First-principles data

crystal	space group	case	functional	remark	result
ordered KCd0.5Zn0.5Bi	P-6m2	-	GGA-PBEsol	without LO-TO splitting	highest-frequency Γ mode without LO–TO splitting 162 cm-1
W2MoSe9	Cmmm	-	WC	-	cell volume per atom 32.1 Å³/atom
SnMgO2	P4mm	at 6 GPa	DFT-LDA	-	cell volume per atom 14.1 Å³/atom
ordered Mg0.5Zn0.5O	R-3m	ε_biax = +1.6% in the (0001) plane	MACE-MPA-0 (machine-learned potential)	without LO-TO splitting	highest-frequency Γ mode without LO–TO splitting 498 cm-1
YPd2Si2	I4/mmm	-	GGA-PBE	without LO-TO splitting	highest-frequency Γ mode without LO–TO splitting 438 cm-1
As2O5	Fdd2	ε_biax = +2.4% in the (100) plane	DFT-LDA	-	average electron effective mass 0.46 m_0
ordered PtSe0.5Te0.5	-	nanosheet	PBE+SOC	-	average DOS within approximately ±0.2 eV of the Fermi level 0.557 states/eV per atom
WCrO6	Pm	-	LDA+U	-	average electron effective mass 1.12 m_0
KCu2NbSe4	Ama2	-1.6% biaxial strain in the (001) plane	r2SCAN meta-GGA	doubtful	directional harmonic mean hole mass ⟨1/m_h*⟩⁻¹ 1.049 m_0
Si5C3	P-43m	ε_biax = -3% in the (001) plane	PET-OMat-S (machine-learned potential)	-	lowest zone-center optical phonon frequency (negative if imaginary) 249.3 cm-1
BaSrHf2O6	P4/mmm	-	r2SCAN+rVV10	-	calculated band gap 4.25 eV
Li2AgVO4	P-6m2	using the Li2AgNbO4 cell parameters	GGA-PBEsol	-	avg. NN distance r_NN 1.930 Å; average distance from the V site to its 5 nearest neighbors 1.916 Å
Hf3N2O3	Cmcm	[100] axis strained uniaxially by -0.75%	PET-MAD-S 1.6 (machine-learned potential)	-	cell volume per atom 13.9 Å³/atom
ordered AlAs0.5Sb0.5	P3m1	-	GGA-PBEsol	-	formation energy -0.23 eV/atom
Ge3Cl8	P21/c	[010] axis strained uniaxially by -1.6%	rev-vdW-DF2	-	d_max from Ge to its first coordination shell 2.479 Å; mean transverse strain ε_trans 0.365 %
SrGe2	P6/mmm	-	r2SCAN meta-GGA	-	average DOS within approximately ±0.2 eV of the Fermi level 0.422 states/eV per atom; average Fermi velocity 7.385 10⁵ m/s